{"formula": "NdInO3", "sg": "P63cm", "case": "(21-30) surface", "xc": "r2SCAN+rVV10", "surface energy γ [J m-2]": 1.22}
{"formula": "KNa11Al4F24", "sg": "R3", "case": "(10-14) surface", "xc": "DFT (r2SCAN)", "remark": "perhaps lowered by a distortion", "surface energy γ [J m-2]": 0.57}
{"formula": "CaPrMgFeO6", "sg": "P2_1", "case": "(100) face", "xc": "DFT (r2SCAN)", "surface energy γ [J m-2]": 1.54}
{"formula": "Cs5ScWO4(BO3)2", "sg": "P2_1", "case": "(001) face", "xc": "DFT (r2SCAN)", "surface energy γ [J m-2]": 0.10}
{"formula": "K5Ge2Se5", "sg": "P-1", "case": "(120) face", "xc": "r2SCAN+rVV10", "surface energy γ [J m-2]": 0.36}
{"formula": "NaBiTe2", "sg": "Fd-3m", "case": "(110) surface", "xc": "r2SCAN+rVV10", "surface energy γ [J m-2]": 0.48}
{"formula": "zinc-blende BeS", "sg": "F-43m", "case": "(110) surface", "xc": "r2SCAN+rVV10", "surface energy γ [J m-2]": 0.87}
{"formula": "Cs3TlI4", "sg": "Im-3m", "case": "(111) face", "xc": "r2SCAN+rVV10", "surface energy γ [J m-2]": 0.24}